DFT results

Formula; Space group; Case; Theory; Remark; Result
trigonal SnVS4; P-3m1, no. 164; -; PBE+D3(BJ); doubtful; "N(E) within ~0.2 eV of EF 0.292 states/eV per atom; spin polarisation near the Fermi level 90.84 %"
orthorhombic Ga3Au3Hf2; Amm2, no. 38; -2.4% uniaxial deformation along [001]; PBEsol; -; "N(E) within ~0.2 eV of EF 0.499 states/eV per atom; energy relative to the unstrained structure 3.442 meV/atom; uniaxial stress σ (positive in tension) -2.594 GPa"
monoclinic ordered Ga0.5Al0.5P0.375As0.625; Pm, no. 6; +1.6% uniaxial deformation along [010]; r2SCAN; -; hole effective mass mh* harmonically averaged over directions 0.276 m_0
CeNi4Sn; Cmmm; -; MACE-MPA-0 (machine-learned potential); -; formation energy per atom -0.37 eV/atom